Simulation summary

At the rev-vdW-DF2 level, the F-transfer step from adsorbed WO2F2 to the W(110) surface, WO2F2* → WO2F* + F* shows a d_TS(W-F), breaking bond of 2.11 Å, a magnitude of the TS imaginary frequency with the slab atoms held fixed of 72 cm⁻¹, a transition-state net Bader charge of the adsorbate of -1.53 e and a ZPE difference between transition state and initial state of -0.02 eV.